Calculated properties

cubic Ag2 F7 Mg2 [Fd3̄m] was studied in DFT-r2SCAN, where its Curie temperature equals 127 K, its mean field temperature equals 187 K, its Curie Weiss temperature equals 187 K and its magnon bandwidth equals 265 meV.